Simulation summary

At the PBEsol level, SnO2 in P42/mnm (rutile-type structure, in shear on (110) along [001], other stresses relaxed) (remark: not checked against measurements) shows an engineering shear strain at the peak stress of 28 %.